Computed values

[DFT-r2SCAN] monoclinic GaAl2(PO4)3 [No. 5]: effective e33 along the optimum direction = 0.21 C/m², maximum longitudinal piezoelectric strain coefficient = 4.1 pC/N, largest shear component of the piezoelectric strain tensor = 8.3 pC/N, magnitude of the hydrostatic piezoelectric coefficient dh = 0.0 pC/N, longitudinal g_max = 90.4 mV m/N, maximum thickness-mode electromechanical coupling coefficient k_t² = 1.5 %
[r²SCAN+U and HSE06] LiFeSiO4 [Pc]: effective e33 along the optimum direction = 0.71 C/m², maximum longitudinal piezoelectric strain coefficient = 8.4 pC/N, largest shear component of the piezoelectric strain tensor = 11.9 pC/N, magnitude of the hydrostatic piezoelectric coefficient dh = 2.7 pC/N, longitudinal g_max = 129 mV m/N, maximum thickness-mode electromechanical coupling coefficient k_t² = 7.7 %